Computed values

K2Pd3Te4 (Fmmm), (110) surface, 11.4 Å film; TASK (remark: doubtful); work function 3.99 eV
monoclinic MoZnO4, substitutional Ir on the Zn site, 1 in every 4 substituted; HSE06; computed gap between filled and empty levels 0.000 eV
V3PO7 (R3m, No. 160); r2SCAN+D3(BJ)-ATM; computed band gap 0.75 eV
SnCdP2 chalcopyrite, substitutional Ta on the Sn site, 1 in every 8 substituted; PBEsol (remark: doubtful: the k-mesh, or the interpolation on it, may be too coarse); net spin moment of the cell 0.926 μB
NbNaK2O4 (I-4, No. 82); r2SCAN; mean electron effective mass 0.64 electron masses
Ag4LaBa3 (P4/mmm, No. 123), (110) surface, 13.9 Å thick film; r2SCAN; work function 2.43 eV
SrPd2Bi (Pna21); r2SCAN; volume 23.6 Å³ per atom
RuTiSi (Pnma, No. 62), substitutional Hf on the Ti site, 1 in every 8 substituted; r2SCAN; density of states within about 0.4 eV of the Fermi level 0.434 states/eV per atom